Computed values

beta-silicon nitride in P6₃/m, v(N)–v(Si), charge +1, spin 1, on the N site with 3 Si at a mean 1.73 Å, about C1 symmetry, nucleus: N with 2 Si at 1.69 to 1.70 Å, with the most spin by r²SCAN on HSE06 geometries => C_Q(¹⁴N) 4.71 MHz, ∫(ρ↑ − ρ↓) dV over the atom's Voronoi cell 0.762 electrons
Si₂N₂O (disilicon dinitride oxide) in Cmc2₁, P(Si), charge 0, spin 1/2, about C1 symmetry, nucleus: N with 1 P at 1.70 Å and 2 Si at 1.73 to 1.75 Å, 1.7 Å from the atom with the most spin by r²SCAN on HSE06 geometries (remark: this charge is never the stable one) => C_Q(¹⁴N) -2.94 MHz, ∫(ρ↑ − ρ↓) dV over the atom's Voronoi cell 0.045 electrons